Formula	System	Theory	Remark	Result
surface-hydroxylated m-HfO2(-111) (2.3 OH_t and 2.3 OH_br per nm²)	surface Hf atom (bonded to 6 O, and to S of the adsorbate; 1.8 Å below the adsorbate-free surface's top heavy atom) beside intact adsorbed H2S, 0.76 nm⁻² coverage	r²SCAN ΔSCF on r²SCAN+rVV10 geometries	its lab check passed, but had no case like this; less sure for a transition metal in a compound	XPS chemical shift of Hf 4f7/2 from the substrate component 0.11 eV; initial-state term of ΔEB(Hf 4f7/2) relative to the substrate line 0.10 eV; Hf 4f7/2 final-state shift vs. the substrate line 0.01 eV
α-cristobalite SiO2(101) with 2.4 OSiMe3 and 2.4 OH per nm²	Hf atom (bonded to 4 Cl, and to O of the surface) of intact adsorbed HfCl4, coverage 0.61 per nm²	PBEsol ΔSCF on r²SCAN+rVV10 geometries	not checked against measurements; one of several forms of this termination; less sure for a transition metal in a compound	Hf 4f7/2 chemical shift referenced to the hafnium atom bonded to 4 Cl in the free HfCl4 molecule -1.61 eV